DFT results

amorphous InGaZnO_x (In/Ga/Zn molar ratio 5/1/3), metal atom (of those within 4 Å) whose 1s level changes most at an O vacancy (charge +2) / HSE06 ΔSCF on r²SCAN geometries (remark: not checked against measurements; a learned potential made the glass; without the cell's charged background, about 0.2 eV higher per unit of positive charge; some sites aren't minima in HSE06; some sites include a lasting rearrangement of the glass) / average In 3d binding energy shift for 10 sites occupied by In, with respect to the In average in the defect-free film: 0.42 eV / min. ΔBE(In 3d) (10 In sites, vs. mean In BE of the defect-free film): 0.15 eV / ΔBE(In 3d) relative to the In mean in the defect-free film (max of 10 In sites): 1.15 eV